First-principles data

In2DyLaO6 (Pmn2_1) by r2SCAN+rVV10 -> formation energy from the elements -2.88 eV per atom
tetragonal HfF4 by r2SCAN0 -> magnetization M 0.00 μB per atom
Li11Mn13O32 (C2/m) by r2SCAN+U, at 300 K with vibrations -> V(300 K) from r2SCAN+U including phonons 9.74 Å³ per atom
Ru5CoSc6 (Immm) by DFT-r2SCAN -> bulk modulus B 137 GPa
Cd3Ag13 (Amm2) by r2SCAN+D4 -> magnetization M 0.00 μB per atom
Y3O4Cl (Cmcm) by DFT-r2SCAN -> calculated VBM–CBM gap 4.85 eV
Co5Ir (C2/m) by phonons alone in PBEsol, with the spins held in order, at 300 K -> phonon-limited electron mean free path at 300 K 5.7 nm, intrinsic (phonon-limited) resistivity ρ at 300 K 16.70 micro-ohm cm
AgCd7 (P-6m2), (10-12) surface by DFT-PBEsol -> surface energy γ 0.66 J/m2
Sr2BaO3 (Immm) by DFT-r2SCAN -> formation energy from the elements -2.88 eV per atom
ZnCu2SiSeS3 (Cm) by TASK -> calculated VBM–CBM gap 2.14 eV
PrCsS2 (R-3m) by DFT-r2SCAN -> LTC in the direction of easiest heat flow at 300 K from the phonon Boltzmann equation at the r2SCAN level 3.32 W/m·K
Co2FeTb2 (Cmce) by DFT-r2SCAN -> bulk modulus B 88 GPa